First-principles data

Ba3GeTe5 [I4/mcm] by HSE06 → calculated band gap Eg 0.39 eV
CrLiSiO4 [P4122] by r²SCAN+U → E_form -2.70 eV per atom
AgTa28Te4Se4 [P-42m] by r²SCAN+rVV10 → mean surface energy of the equilibrium morphology 0.83 J/m^2, dominant facet family's share of the equilibrium crystal shape (ECS) area 70 %, equilibrium morphology flatness 4.67, degree of elongation of the equilibrium particle shape 1, Wulff crystal sphericity 0.64, energy of formation of a 5 nm nanocrystal -0.041 eV per atom
CsAuUSe3 [Cmcm] by HSE06 → calculated band gap Eg 1.91 eV
Ba3CsGe4 [Pmmn] by r²SCAN → calculated band gap Eg 0.00 eV
Pd2MgSb (111) [Fm-3m] by r²SCAN → vacuum work function 4.75 eV
Ti5N6 [P3] by r²SCAN → rigidity modulus 164 GPa, Young's modulus E 400 GPa
CaHfP2O8 [C2/m] by HSE06 → total magnetic moment per atom 0.00 Bohr magnetons per atom
Mn3FeZnAl3 [P4mm], (104) surface by r²SCAN → specific surface energy 1.52 J/m^2
HgHSF (100) [P21/m] by r²SCAN+rVV10 → semi-local DFT ionization potential (IP) 6.62 eV, electron affinity χ from a semilocal functional 3.64 eV
Zn4GaAlAs2Se4 [C222] by r²SCAN → total magnetic moment per atom 0.00 Bohr magnetons per atom
Al2PbS3 [P-3m1] by r²SCAN → atomic volume 22.7 Å³/atom